DFT results

r²SCAN+U predicts that GeMoO4 in I41md (remark: without LO-TO splitting) has a highest optical phonon frequency at Γ of 801 cm⁻¹.

r²SCAN+rVV10 gives Cu2C4N2H3SCl in P-1 (remark: without LO-TO splitting) a highest optical phonon frequency at Γ of 3186 cm⁻¹.